| compound | space group | case | functional | result |
|---|---|---|---|---|
| SrCaPb2O6 | Pmc21, no. 26 | at the lattice parameters of SrCaTi2O6 | r2SCAN | mean distance to the closest neighbouring atom 2.083 Å; ⟨d⟩ from the Pb site to its 6 NNs 2.057 Å |
| Na2MgZrS4 | P2/m, no. 10 | at the lattice parameters of Na2MgZrSe4 | r2SCAN | mean distance to the closest neighbouring atom 2.725 Å; ⟨d⟩ from the S site to its 6 NNs 2.860 Å |
| Si5C | I-4m2 | on the lattice of Ge5C | r2SCAN | mean distance to the closest neighbouring atom 2.272 Å; ⟨d⟩ from the Si site to its 4 NNs 2.340 Å |
| LiCaRuGa3 | R3m, no. 160 | (0001) biaxial strain, ε∥ = +1.5%, ε⊥ = 0 | r2SCAN | mean distance to the closest neighbouring atom 2.713 Å; shortest center-to-vertex distance in the Ca coordination polyhedron 3.058 Å; largest Ca–ligand distance in the first coordination shell 3.306 Å |
| In2GaTeSe2 | P3m1, no. 156 | under uniaxial strain of +1.6% in the [11-20] direction, other dimensions fixed | r2SCAN+D3(BJ) | mean distance to the closest neighbouring atom 2.636 Å; shortest center-to-vertex distance in the In coordination polyhedron 2.602 Å; largest In–ligand distance in the first coordination shell 2.792 Å |
| RbCuSe | P-6m2, no. 187 | at the lattice parameters of KCuSe | HSE06 | mean distance to the closest neighbouring atom 2.757 Å; ⟨d⟩ from the Rb site to its 12 NNs 3.436 Å |
| CaNi4O8 | R-3m, no. 166 | under uniaxial strain of -1.5% in the [0001] direction, other dimensions fixed | r2SCAN | mean distance to the closest neighbouring atom 1.916 Å; shortest center-to-vertex distance in the Ca coordination polyhedron 2.338 Å; largest Ca–ligand distance in the first coordination shell 2.338 Å |
| V6AlGa | Pm-3, no. 200 | at the lattice parameters of V6AlSn | r2SCAN | mean distance to the closest neighbouring atom 2.485 Å; ⟨d⟩ from the Ga site to its 12 NNs 2.722 Å |
| Nb4N5 | I4/m, no. 87 | under uniaxial strain of +1.5% in the [100] direction, other dimensions fixed | r2SCAN | mean distance to the closest neighbouring atom 2.115 Å; shortest center-to-vertex distance in the N coordination polyhedron 2.084 Å; largest N–ligand distance in the first coordination shell 2.257 Å |
| Cu2Hg2Ga2TeS5 | P1 | on the lattice of Cu2Hg2In2TeS5 | r2SCAN | mean distance to the closest neighbouring atom 2.407 Å; ⟨d⟩ from the Ga site to its 4 NNs 2.427 Å |
| Ti2HfMoC4 | P2/m | on the lattice of Ti2WMoC4 | r2SCAN | mean distance to the closest neighbouring atom 2.146 Å; ⟨d⟩ from the Hf site to its 6 NNs 2.210 Å |
| Al2PAs | C2/m, no. 12 | at the lattice parameters of Ga2PAs | r2SCAN | mean distance to the closest neighbouring atom 2.345 Å; ⟨d⟩ from the Al site to its 4 NNs 2.444 Å |
| PdP2 | C2/c, no. 15 | at the lattice parameters of PdAs2 | r2SCAN | mean distance to the closest neighbouring atom 2.350 Å; ⟨d⟩ from the P site to its 4 NNs 2.408 Å |
| MgCd4Hg3Se8 | P3m1, no. 156 | at the lattice parameters of MgCd4Hg3S8 | r2SCAN | mean distance to the closest neighbouring atom 2.535 Å; ⟨d⟩ from the Se site to its 4 NNs 2.544 Å |
| PdPt3Zn4 | P4/mmm, no. 123 | at the lattice parameters of PdAu3Zn4 | r2SCAN | mean distance to the closest neighbouring atom 2.701 Å; Pt-site bond distance averaged over the first neighbor shell 2.843 Å |
| Sr2Ta2O7 | Cmcm, no. 63 | shear strain of +2.25% between the [100] and [001] directions | r2SCAN | mean distance to the closest neighbouring atom 2.040 Å; shortest center-to-vertex distance in the Sr coordination polyhedron 2.463 Å; largest Sr–ligand distance in the first coordination shell 2.863 Å |